First-principles data

hybrid DFT (HSE06) run on B_Si substitution at a Si dangling-bond site with two N and one O neighbours, near the Si2N2O/Si(001) interface, 3.4 Å into the a-Si2N2O from interface 2 (remark: one site in one model; shallow levels aren't counted) finished: stable charge across the gap of Si = 0.00 e
TASK run on interstitial O near the interface of ZrO2/SiO2 on Si(001), 0.6 Å into the Si from interface 1, the upper (001) face of Si against SiO2, bonded to 2 Si at charge 0 (remark: one site in one model; shallow levels aren't counted; the defect moves or rebonds away from this site) finished: stable charge across the gap of Si = 0.00 e
DFT (r2SCAN) run on H-decorated P_Si near the (001) Si–Al2O3 interface, 3.2 Å inside the Si from interface 1, where its top (001) surface meets Al2O3 (remark: one site in one model; shallow levels aren't counted; the passivant doesn't stay bonded at the defect) finished: stable charge across the gap of Si = 0.00 e
HISS run on near-interfacial O_i defect in the SiO2-on-Si(001) structure (model #2), 8.2 Å into the Si from interface 2, bonded to 2 Si at charge 0 (remark: one site in one model; shallow levels aren't counted) finished: stable charge across the gap of Si = 0.00 e
TASK run on H_i near the interfaces of Hf0.5Zr0.5O2 with a SiO2 interlayer on Si(001), interface 2, first SiO2/Hf0.5Zr0.5O2 contact, site 2.1 Å inside a-SiO2, coordinated by 1 O at q = +1, by 1 Hf at q = -1 (remark: one site in one model; shallow levels aren't counted) finished: stable charge across the gap of Si = -1 e
HISS run on a Si dangling bond (backed by two Si and one O) with B in place of the Si near the interface of HfO2/SiO2 on Si(001), 0.5 Å into the Si from interface 4, the lower (001) face of Si against SiO2 (remark: one site in one model; shallow levels aren't counted) finished: stable charge across the gap of Si = 0.00 e
DFT (r2SCAN) run on ordinary Si–Si bond with 2 extra F atoms near the interface of Si4O5N2 with Si(001), 0.1 Å into the a-Si4O5N2 from interface 2 (remark: one site in one model; shallow levels aren't counted) finished: stable charge across the gap of Si = 0.00 e
hybrid DFT (HSE06) run on interstitial O in the HfO2/Si(001) interface region, 8.0 Å into the Si from interface 2, the lower (001) face of Si against HfO2, bonded to 2 Si at charge 0 (remark: one site in one model; shallow levels aren't counted) finished: stable charge across the gap of Si = 0.00 e